Calculated properties

[transition-state theory on r2SCAN+rVV10] clean (100)-oriented TiN surface, reaction Ru(EtCp)2 → C14H17Ru* + H* (by C-H scission, on the surface's metal atoms; Ru(EtCp)2 = bis(ethylcyclopentadienyl)ruthenium) at a full inhibitor layer of butanoic acid (bound by nPrCOOH → C4H7O2* + ½ H2; 5.6 per nm²), 1.78 nm² periodic slab, gas held at 10 Pa (remark: not checked against measurements; from a constrained structure, not a true saddle; with estimated vibrations): Arrhenius activation energy of the reaction from the adsorbed state at 250 °C = 4.57 eV, log10 of the forward prefactor in s⁻¹ at 250 °C, with the adsorbed state as the initial state = 13.5, log10 of the first-order rate constant for reaction of the adsorbed species, in s⁻¹, at 250 °C = -30.5, log10 of the reaction probability per surface collision at 250 °C = -43.8
[transition-state theory on optB88-vdW//r2SCAN+rVV10] a-HfO₂ (6.7 OH/nm²), reaction O-H* + Y(MeCp)3 → O-Y(MeCp)2* + MeCpH (Y(MeCp)3 = tris(methylcyclopentadienyl)yttrium) at a full inhibitor layer of butanethiol (bound by BuSH + OH* → C4H9S* + H2O; 3.3 per nm²), less one molecule per cell,, 1.19 nm² periodic slab, gas held at 10 Pa (remark: not checked against measurements; an unconfirmed saddle; one patch of a glass that a learned potential made; with estimated vibrations): Arrhenius activation energy of the reaction from the adsorbed state at 250 °C = 0.70 eV, log10 of the first-order rate constant for reaction of the adsorbed species, in s⁻¹, at 250 °C = 6.3, decadic logarithm of the reverse reaction rate constant, k in s⁻¹, at 250 °C = 7.3, log10 of the reaction probability per surface collision at 250 °C = 0.0
[transition-state theory on rev-vdW-DF2//r2SCAN+rVV10] amorphous SiO2 with 4.1 F per nm², reaction Ru(PhEt)(Et-chd) → Ru(PhEt)* + Et-chd (Ru(PhEt)(Et-chd) = (1-ethyl-1,4-cyclohexadiene)(ethylbenzene)ruthenium), 1.45 nm² cell, gas at 10 Pa (remark: this method missed its lab check on sticking probabilities; a higher saddle may lie on the way; a lower path may exist; a structure isn't fully relaxed; an unconfirmed saddle; an upper limit; crowded by its periodic images; one patch of a glass that a learned potential made; the slab has a lower form): Arrhenius activation energy of the reaction from the adsorbed state at 250 °C = 2.01 eV, log10 of the first-order rate constant for reaction of the adsorbed species, in s⁻¹, at 250 °C = -5.5